At the PBEsol level, orthorhombic LaNaO$_{6}$Zr$_{2}$ (space group Imm2, no. 44) shows a largest La–ligand distance in the first coordination shell of 2.443 Å.
At the PBE level, La2LuAl3O9 (space group Cmmm) (at 2.5 GPa) shows a largest La–ligand distance in the first coordination shell of 2.774 Å and a volumetric change of -1.232 %.
At the PBEsol level, LaBi2 (space group Cmce) (+1% biaxial strain in the (010) plane) shows a largest La–ligand distance in the first coordination shell of 3.538 Å and a lattice strain perpendicular to the (010) planes of -0.457 %.
At the PBE level, monoclinic AgLaSTe (space group P2$_{1}$/c, no. 14) (+0.8% equibiaxial strain in (010)) shows a largest La–ligand distance in the first coordination shell of 3.013 Å and a lattice strain perpendicular to the (010) planes of -0.673 %.
At the PBEsol level, orthorhombic CuLaO$_{3}$Rb (space group Imm2, no. 44) shows a largest La–ligand distance in the first coordination shell of 2.733 Å.
According to PBEsol, orthorhombic Ca$_{3}$La$_{3}$Sn$_{2}$ (space group Pmmm, no. 47) (-3% equibiaxial strain in (001)) has a largest La–ligand distance in the first coordination shell of 3.576 Å and a lattice strain perpendicular to the (001) planes of 2.041 %.
At the PBE level, orthorhombic La$_{3}$NbO$_{7}$ (space group Cmcm, no. 63) (uniaxial strain ∥ [100]: -4.5%) shows a largest La–ligand distance in the first coordination shell of 2.724 Å and a strain averaged over the two transverse directions of 1.781 %.
At the PBEsol level, monoclinic Fe$_{3}$La$_{2}$Ru$_{3}$Si$_{4}$ (space group P2/m, no. 10) (uniaxial strain ∥ [010]: -0.5%) shows a largest La–ligand distance in the first coordination shell of 3.613 Å and a strain averaged over the two transverse directions of 0.189 %.